Compound, System, Functional, Remark, BH [GPa], Arithmetic mean of the Voigt and Reuss shear moduli [GPa]
"P21/c-phase HfO₂ with 25% Zr on cation sites, the dopants filling adjacent cation planes in turn, with the plane normal along the polar phase's b axis", "stress-free, Hf24Zr8O64 cell", r2SCAN+rVV10, not checked against measurements, 186, 102
polar Pca2₁ Hf₀.₅Zr₀.₅O₂ containing Co on 6.25% of cation sites together with compensating O-site vacancies on 3.12% of O sites, "stress-free, one quasi-random Hf15Zr15Co2O62 cell", r2SCAN+rVV10, not checked against measurements, 212, 97
polar orthorhombic ZrO₂ (space group Pca2_1) with 3.12% of the cations replaced by Y and 3.12% by Ta, "stress-free, one quasi-random Zr30YTaO64 cell", LDA, not checked against measurements, 222, 109
"polar orthorhombic (space group No. 29) Hf₀.₅Zr₀.₅O₂ with Al on 6.25% of cation sites, compensating V_O on 1.56% and uncompensated V_O on 3.12% of O sites", "stress-free, one quasi-random Hf15Zr15Al2O61 cell", HSE06, "not checked against measurements; uncertain, as one strain is very soft", 191, 89
"beryllium-doped ZrO₂, monoclinic P21/c polymorph, 3.12% cation-site substitution, 1.56% of O sites vacant as compensation", "stress-free, one quasi-random Zr31BeO63 cell", r2SCAN+rVV10, not checked against measurements, 179, 88
"polar orthorhombic (space group No. 29) ZrO₂ with Ca on 3.12% of cation sites, compensating V_O on 1.56% and uncompensated V_O on 1.56% of O sites", "stress-free, one quasi-random Zr31CaO62 cell", r²SCAN, not checked against measurements, 200, 97
polar Pca2₁ ZrO₂ containing Er on 6.25% of cation sites together with compensating O-site vacancies on 1.56% of O sites, "stress-free, one quasi-random Zr30Er2O63 cell", r²SCAN, not checked against measurements, 202, 97
"silicon-doped monoclinic HfO₂, S.G. P21/c, 3.12% cation-site doping, 1.56% of O sites vacant and uncompensated", "stress-free, one quasi-random Hf31SiO63 cell", r2SCAN+rVV10, not checked against measurements, 197, 96
polar orthorhombic (Pca21) ZrO2 with N on 3.12% of the anion sites and compensating vacancies on 1.56% of the O sites, "stress-free, Zr32O61N2 cell", LDA, not checked against measurements, 228, 105
polar Pca2₁ HfO₂ containing Ga on 18.8% of cation sites together with compensating O-site vacancies on 4.69% of O sites, "stress-free, one quasi-random Hf26Ga6O61 cell", PBEsol, not checked against measurements, 173, 80
"gadolinium and titanium co-doped monoclinic ZrO₂ (P21/c) on 12.5% and 6.25% of cation sites respectively, with 3.12% of O sites vacant for charge compensation", "stress-free, one quasi-random Zr26Gd4Ti2O62 cell", r2SCAN+rVV10, not checked against measurements, 143, 81
Si-doped polar orthorhombic (Pca2_1) Hf₀.₅Zr₀.₅O₂ with Si on 6.25% of the cation sites and uncompensated vacancies on 1.56% of the O sites, "stress-free, one quasi-random Hf15Zr15Si2O63 cell", HSE06, "not checked against measurements; the polar phase is strongly distorted; uncertain, as one strain is very soft", 150, 51
polar orthorhombic (Pca21) HfO2 with Al on 18.8% of the cation sites and compensating vacancies on 4.69% of the O sites, "stress-free, one quasi-random Hf26Al6O61 cell", LDA, "not checked against measurements; the polar phase is strongly distorted; uncertain, as one strain is very soft", 184, 66
polar orthorhombic Hf₀.₅Zr₀.₅O₂ (space group Pca2_1) with 3.12% of the cations replaced by La and 3.12% by Ta, "stress-free, one quasi-random Hf15Zr15LaTaO64 cell", r2SCAN+rVV10, not checked against measurements, 212, 110
Ge-doped polar orthorhombic Hf₀.₂₅Zr₀.₇₅O₂ (Pca2₁) with Ge on 3.12% of cation sites, "stress-free, one quasi-random Zr24Hf7GeO64 cell", HSE06, not checked against measurements, 197, 102
"monoclinic ZrO₂ (P21/c) alloyed with Ca and Ta at 3.12% and 6.25% of the metal sites, respectively", "stress-free, one quasi-random Zr29Ta2CaO64 cell", r2SCAN+rVV10, not checked against measurements, 166, 92
polar Pca2₁ HfO₂ containing Yb on 6.25% of cation sites together with compensating O-site vacancies on 1.56% of O sites, "stress-free, one quasi-random Hf30Yb2O63 cell", PBEsol, not checked against measurements, 215, 105